rev-vdW-DF2 predicts that an interstitial N atom beneath the Al$_{3}$Ti(110) surface with Al termination (1.4 N atoms/nm², most stable site 2.15 to 5 Å deep) has a lowest of three vibrational eigenfrequencies with only the N atom free to move of 209 cm^-1, an intermediate frequency among the three frozen-host vibrational modes of the nitrogen atom of 526 cm^-1 and a highest of the three N normal-mode frequencies in a rigid host of 590 cm^-1.

DD-PBE0 on HSE06 geometries gives B$_{Ga}$-Ga$_{i}$ in GaN (charge 0, spin 1/2, about Cs symmetry, nucleus: Ga with 3 N at 1.94 to 1.95 Å and 1 B at 2.00 Å, 2.99 Å from the atom with the most spin) (remark: the isotropic part lacks core polarization) an isotropic hf interaction constant a of ⁶⁹Ga of 699 MHz and a ⁶⁹Ga anisotropic hyperfine parameter b (A∥ = a + 2b) of 45.2 MHz.

PBEsol on HSE06 geometries gives W$_{Hf}$ in ZrHfO$_{4}$ (Pc, No. 7) (polar orthorhombic phase, Hf and Zr in alternate (001) planes, charge 0, spin 1, about C1 symmetry, nucleus: Zr with 7 O at 2.04 to 2.26 Å, 3.44 Å from the atom with the most spin) an integrated spin magnetization in the atom's Voronoi volume of 0.010 electrons.

DFT (r2SCAN) predicts that an O atom (of a hydroxyl; neighbours Zn at 1.96 Å (which has 4 O), Zn at 2.01 Å (4 O), Zn at 2.09 Å (4 O); H at 0.974 Å; 0.97 Å from the defect) at an O vacancy holding two H (charge +2; as one H on metal and a hydroxyl; the missing O was bonded to 2 Ga and 1 Zn; nearest metals Ga at 1.8 Å, Zn at 2.2 Å, Ga at 2.9 Å, Zn at 3.1 Å and Ga at 3.2 Å) in amorphous GaZnO_x (Ga/Zn = 1/1) (remark: not checked against measurements; a learned potential made the glass; without the cell's charged background, about 0.2 eV higher per unit of positive charge; with the core hole its sign may differ) has an initial-state O 1s core-level shift (CLS) from the mean O binding energy in the defect-free film of 0.78 eV and a defect-induced initial-state shift in the O 1s binding energy of the same atom of 1.35 eV.

HISS gives interstitial oxygen near the SiO$_{2}$/Si(110) heterointerface (5.7 Å into the amorphous SiO2 from interface 2, bonded to 1 H + 1 O at charge 0, bonded to 1 H + 1 Si at charge -2, Fermi level at the VBM of Si, against O2 molecules) (remark: one site in one model; the defect moves or rebonds away from this site; not checked against measurements) a formation energy of the defect with charge q = 0 of 1.34 eV and a formation energy of the defect with charge q = -1 of 2.63 eV.

hybrid DFT (HSE06) predicts that W$_{Zn}$ in ZnMgSe$_{2}$ (P-4m2, No. 115) (an ordered alloy, with the pure elements as reservoirs) (remark: a hybrid suits this metal reservoir poorly; not checked against measurements) has an E$_{form}$ (E$_{F}$ at midgap) of 4.19 eV, a ground-state defect charge for E$_{F}$ − E$_{V}$ = E$_{g}$/2 of 1 e, a formation energy (charge +2, Fermi level at VBM) of 1.40 eV, a formation energy (charge +1, Fermi level at VBM) of 2.71 eV, a formation energy (charge 0, Fermi level at VBM) of 4.79 eV and a formation energy (charge -1, Fermi level at VBM) of 7.58 eV.

harmonic transition-state theory on rev-vdW-DF2 gives the elementary step *Ru(tmm)(CO)$_{2}$ → *Ru(CO)$_{2}$ + *tmm over Ru(0001) (tmm: trimethylenemethane) (remark: this method missed its lab check on barriers; a ligand is bound by another atom than usual; the saddle has no imaginary mode on a rigid slab) a log10(k$_{rev}$/s⁻¹) at 300 °C, per site at unit coverages of 5.0.

harmonic transition-state theory on rev-vdW-DF2 predicts that splitting of CCHCHCC* into co-products CHCC* and CHC* on the (111) face of copper (remark: this method missed its lab check on barriers) has a log10 of the forward rate constant in s⁻¹ at 200 °C of -7.1, a log10 of the forward rate constant in s⁻¹ at 300 °C of -3.4, a log10 of the forward rate constant in s⁻¹ at 400 °C of -0.9 and a log10(k$_{rev}$/s⁻¹) at 300 °C, per site at unit coverages of 8.0.

DFT (r2SCAN) gives an O atom (bonded to 1 In, 1 Ga and 1 Zn; 3.32 Å from the defect) at an O vacancy with one H 3.4 Å away (charge -1; as H on metal; the missing O was bonded to 2 In, 1 Ga and 1 Zn; the metals nearest to the vacant site are In at 1.9 Å, In at 1.9 Å, In at 2.5 Å, Zn at 2.5 Å and Ga at 3.3 Å) in amorphous indium gallium zinc oxide with an atomic ratio of In:Ga:Zn = 3:1:1 (remark: such values missed their lab check; a learned potential made the glass; metals trap two of the electrons, and in HSE06 such forms are almost never as stable as charge +1) a NQCC C_Q for ¹⁷O of 5.88 MHz and an electric-field-gradient (EFG) asymmetry η of 0.57.

r²SCAN on HSE06 geometries gives Ti$_{Hf}$-V$_{O}$ in HfO$_{2}$ (Pca2$_{1}$, No. 29) (charge +1, spin 1/2, on the O site with 4 Hf at a mean 2.18 Å, about C1 symmetry, nucleus: O with 3 Hf at 2.03 to 2.13 Å, 2.99 Å from the atom with the most spin) (remark: the electron may be partly the host's own; in a test radical the isotropic part was over 25% off the all-electron value) a ¹⁷O isotropic hyperfine coupling constant of -3.52 MHz and an axial component of the ¹⁷O hyperfine tensor, (A∥ − A$_{iso}$)/2 of -0.78 MHz.

hybrid DFT (HSE06) gives Nb$_{Zn}$ in ZnSe a FWHM at 300 K of the luminescence from electron capture by a centre of charge +2 of 0.30 eV.

DFT (r2SCAN) gives W (Pm-3n) (A15 structure, in tension along [111], other stresses relaxed) a Young's modulus E in the linear elastic regime of 291 GPa.

DFT (r2SCAN) gives the recoil ejection of ZnBr from the surface of a-InGaZnO$_{4}$ with each replaced O exchanged for 2 Br, 0.9 per nm², starting from the bare surface (kick along the outward normal to the group ZnBr as a whole with ligands that it shared with its neighbours, which has 2 Zn-O, 1 Zn-Br and 1 Br-Zn bonds to the surface and whose Zn lies 1.53 Å below the highest atom, 1.16 nm² cell at 0 K) (remark: a learned potential made the glass) a mean d_Zn-O to the surface prior to the kick of 1.92 Å, a pre-recoil Zn–Br bond distance between the kicked species and the surface of 2.60 Å, a pre-recoil Br–Zn bond distance between the kicked species and the surface of 2.43 Å, an intragroup Zn-Br bond length before the kick of 2.41 Å, a group Bader charge q$_{Bader}$ before recoil of 0.68 e and a pre-recoil Bader charge Q$_{B}$ of the Zn that receives the kick of 1.18 e.

LAK on r²SCAN geometries gives a Ga atom (bonded to 4 O; 3.75 Å from the defect) at an O vacancy holding two H (charge 0; as two H on metals; the missing O was bonded to 3 Ga; nearest metals Ga at 1.8 Å, Ga at 2.1 Å, Ga at 2.2 Å, Zn at 3.4 Å and Ga at 3.5 Å) in amorphous GaZnO_x (Ga/Zn = 2/1) (remark: such values missed their lab check; a learned potential made the glass) a NQCC C_Q for Ga-71 of 24.7 MHz.

r²SCAN on PBEsol geometries gives randomly placed V atoms on Ir sites in Ir (Fm-3m) (2.9 per 100 lattice sites) an approx. Ir share of PDOS(E$_{F}$) of 97 % and an approx. V share of PDOS(E$_{F}$) of 3 %.

r²SCAN+rVV10 predicts that a surface Si atom (bonded to 4 O, and to C of the adsorbate; 0.9 Å below the adsorbate-free surface's top heavy atom) beside intact adsorbed CH2 on alpha-quartz SiO$_{2}$(0001) bearing 9.7 geminal silanol groups per square nanometer (coverage 0.70 per nm²) (remark: at best metastable, as a reacted form is lower) has a Si-O bond length (min) of 1.69 Å, a maximum bond distance r$_{max}$(Si–O) of 1.71 Å and a r(Si_surf–C_ads) of 2.06 Å.

DFT (r2SCAN) gives an O atom (bonded to 4 Zn; 3.35 Å from the defect) at an O vacancy (charge 0; the missing O was bonded to 1 In and 2 Zn; nearest metals Zn at 1.4 Å, Zn at 1.7 Å, In at 1.9 Å, Zn at 3.4 Å and Zn at 3.5 Å) in amorphous In-Zn oxide (In:Zn = 1:1) (remark: such values missed their lab check; a learned potential made the glass) a NQCC C_Q for ¹⁷O of 2.99 MHz and an electric-field-gradient (EFG) asymmetry η of 0.80.

r²SCAN + Kubo-Greenwood on PBEsol geometries predicts that randomly placed Cl atoms on Si sites in NiSi2 (Fm-3m) (2.9 per 100 lattice sites, or 4% of the Si sites, atoms at rest, averaged over directions) (remark: many defects may have changed form on relaxing) has a residual (zero-temperature) resistivity of 68.6 micro-ohm cm and a ρ$_{res}$/c (c = defect concentration) of 24 μΩ cm per % of sites.

transition-state theory with Eckart tunneling on r²SCAN-D4//ωB97X-D3(BJ) gives the gas-phase silylation MoH2Cp2 + SiHCl3 → MoH(SiCl3)Cp2 + H2 (remark: not checked against measurements; part of the path wasn't followed, so the barrier may be higher) a log10 k at 100 °C (high-pressure limit, k in cm³ molecule⁻¹ s⁻¹) of -34.9, a log10 k at 200 °C (high-pressure limit, k in cm³ molecule⁻¹ s⁻¹) of -30.5, a log10 k at 300 °C (high-pressure limit, k in cm³ molecule⁻¹ s⁻¹) of -27.5 and a log10 k at 400 °C (high-pressure limit, k in cm³ molecule⁻¹ s⁻¹) of -25.4.

RPBE gives Ir/Os(0001) (single adatom) (remark: the same calculation in r2SCAN+rVV10 missed its lab check on barriers) a minimum activation energy for surface diffusion by hopping of 0.639 eV.

hybrid DFT (HSE06) predicts that Ta on Al's site in α-Al2O3 (R-3c) (charge 0, spin 1, about C3 symmetry, nucleus: Al with 6 O at 1.81 to 1.99 Å, 3.25 Å from the atom with the most spin, mean of 3 alike) (remark: the isotropic part lacks core polarization) has a smallest-magnitude principal value of the ²⁷Al hyperfine tensor of 8.15 MHz, a principal ²⁷Al hyperfine coupling of second-largest magnitude of 8.70 MHz and a largest-magnitude principal value of the ²⁷Al hyperfine tensor of 10.4 MHz.

r²SCAN+rVV10//rev-vdW-DF2 predicts that H transfer to the surface (SiH$_{3}$Cl* → SiH$_{2}$Cl* + H*) on the Si-terminated TaSi$_{2}$(10-12) slab with a preadsorbed I layer of 6.5 atoms nm⁻² (1.53 nm² cell) (remark: the same calculation in rev-vdW-DF2 missed its lab check on clean surfaces' barriers; the barrier may be far too high, as the path may not begin at the reactant's lowest pose; the surface itself rearranges; the layer rearranges into a higher form than its reference, and a lower one may exist; the search may have missed a lower arrangement of the layer; getting through the layer probably has a higher barrier; it binds differently on the clean surface; the top lies below the separated reactants or products) has a ΔΔE_TS (covered − clean, each vs. gas phase) of 1.60 eV.

HSE06 + one-dimensional multiphonon theory gives Ge$_{Si}$-P$_{Si}$ in beta-Si$_{3}$N$_{4}$ (net spin 0 μB at charge +1 and 1 μB at charge 0) (remark: one charge is never the lowest (negative U); from an extrapolated curve; near or past the s-wave limit, so it only shows fast capture; such values missed their lab check badly, and real capture can be far faster) a σ$_{n}$(T = 300 K) for direct multiphonon capture of an electron at a defect of charge +1 of 1.9e-12 cm², a σ$_{n}$(T = 150 K) for direct multiphonon capture of an electron at a defect of charge +1 of 3.8e-12 cm², a σ$_{n}$(T = 450 K) for direct multiphonon capture of an electron at a defect of charge +1 of 1.3e-12 cm², a direct multiphonon electron capture coefficient at 300 K for the defect in charge state +1 of 2.7e-05 cm³/s and a local Arrhenius activation energy of the electron-capture cross-section σ$_{n}$ at about 300 K, trap charge +1 before capture of -0.03 eV.

rev-vdW-DF2 gives MoO$_{2}$* → MoO* + O* on the Si-terminated Mo$_{5}$Si$_{3}$(110) surface (remark: this method missed its lab check; the saddle has no imaginary mode on a rigid slab) an E$_{a}$ from the adsorbed reactant of 0.32 eV.